| compound | space group | case | method | remark | result |
|---|---|---|---|---|---|
| Zr$_{2}$Ti$_{3}$Ni$_{2}$ | C2/m | (010) face, film 9.7 angstroms in thickness | DFT (PBEsol) | - | DOS near E$_{F}$ (about ±0.2 eV) 1.430 states/eV per atom |
| Pd$_{2}$AuCu$_{3}$ | P4/mmm | (110) face, film 6.4 angstroms in thickness | DFT (PBEsol) | - | DOS near E$_{F}$ (about ±0.2 eV) 0.390 states/eV per atom |
| RhPtCu$_{4}$ | P4/mmm | (110) face, film 7.7 angstroms in thickness | AM05 | - | DOS near E$_{F}$ (about ±0.2 eV) 0.930 states/eV per atom |
| Rh3Cu | I4/mmm | (100) surface, 9.3 Å film | HSE03 | - | DOS near E$_{F}$ (about ±0.2 eV) 1.029 states/eV per atom |
| Sc4In2O | I4/mmm | - | DFT (PBEsol) | - | DOS near E$_{F}$ (about ±0.2 eV) 0.542 states/eV per atom; G$_{H}$ 34.64 GPa; aggregate Young's modulus Y (VRH) 91.37 GPa; elastic tensor component C$_{11}$ 163.8 GPa; elastic tensor component C$_{12}$ 57.20 GPa; elastic tensor component C$_{13}$ 42.21 GPa |
| Mg$_{3}$Y$_{3}$PtPd$_{2}$ | P$\bar{6}$2m | - | WC | - | DOS near E$_{F}$ (about ±0.2 eV) 0.753 states/eV per atom |
| SrPtCuAs$_{2}$ | P4/nmm | (100) face, film 4.3 angstroms in thickness | DFT (PBEsol) | doubtful | DOS near E$_{F}$ (about ±0.2 eV) 0.389 states/eV per atom |
| Zn3In | Cmcm | (110) surface, 9.7 Å film | v2-sregTM | doubtful | DOS near E$_{F}$ (about ±0.2 eV) 0.358 states/eV per atom |
| LaY$_{4}$As$_{5}$ | C2/m | - | rMS-RPBEl | - | DOS near E$_{F}$ (about ±0.2 eV) 0.093 states/eV per atom |
| Mg$_{2}$Y | I4$_{1}$/amd | (001) face, film 6.9 angstroms in thickness | r2SCAN meta-GGA | - | DOS near E$_{F}$ (about ±0.2 eV) 0.767 states/eV per atom |
| WMo2O6 | P42/mnm | (100) surface, 9.8 Å film | r2SCAN meta-GGA | - | DOS near E$_{F}$ (about ±0.2 eV) 0.332 states/eV per atom |
| Cr2Mn | - | (0001) film, about 12 Å thick ({111} on the underlying cubic axes) | PBEsol+SOC | - | DOS near E$_{F}$ (about ±0.2 eV) 1.350 states/eV per atom |
| TaSnS4 | C2/m | sheet, 3 layers | rVV10 | - | DOS near E$_{F}$ (about ±0.2 eV) 0.409 states/eV per atom |
| RuRhAlSi | F-43m | (110) surface, 6.2 Å film | r2SCAN meta-GGA | - | DOS near E$_{F}$ (about ±0.2 eV) 0.501 states/eV per atom |
| Cr3Rh4 | C2/m | - | MS-PBEl | - | DOS near E$_{F}$ (about ±0.2 eV) 1.074 states/eV per atom |
| ScTi2Ru3 | P4/mmm | (110) surface, 8.7 Å film | HSE06 hybrid DFT | doubtful | DOS near E$_{F}$ (about ±0.2 eV) 0.491 states/eV per atom |
| RuIr8 | - | (110) film, about 12 Å thick ({100} on the underlying cubic axes) | optB88-vdW | - | DOS near E$_{F}$ (about ±0.2 eV) 0.987 states/eV per atom |
| Ga$_{4}$NP$_{2}$As | P3m1 | - | r2SCAN+D3(BJ)+SOC | - | DOS near E$_{F}$ (about ±0.2 eV) 0.048 states/eV per atom |
| CaPtPdGa$_{2}$ | P4/nmm | (100) face, film 4.1 angstroms in thickness | HISS | - | DOS near E$_{F}$ (about ±0.2 eV) 0.352 states/eV per atom |
| AuAg | Imma | (001) face, film 16.2 angstroms in thickness | MS-B86bl | - | DOS near E$_{F}$ (about ±0.2 eV) 0.290 states/eV per atom |
| Pt$_{4}$CuGa | C2/m | (110) face, film 10.8 angstroms in thickness | DFT (PBEsol) | - | DOS near E$_{F}$ (about ±0.2 eV) 0.651 states/eV per atom |
| ZrTiCu | I4mm | - | DFT-LDA | - | DOS near E$_{F}$ (about ±0.2 eV) 0.681 states/eV per atom; average Fermi velocity 3.261 10⁵ m/s |
| PdIn$_{2}$ | Fddd | (010) face, film 4.9 angstroms in thickness | BEEF-vdW | - | DOS near E$_{F}$ (about ±0.2 eV) 0.608 states/eV per atom |
| Pt3Pd | P63/mmc | (0001) surface, 7.0 Å film | DFT (PBEsol) | - | DOS near E$_{F}$ (about ±0.2 eV) 1.995 states/eV per atom |